Compound  Symmetry  Case  Theory  Average volume per atom [A^3/atom]
GeHf6C6Sn  No. 160  -  optB88-vdW  17.3
MgCdZn4Se6  No. 8  -  r2SCAN  24.3
Y3RhAgPdGa3  P-6  -  HSE06  19.9
Ga4SbAs3  Cm  +1.5% uniaxial strain along [001]  PBEsol  24.3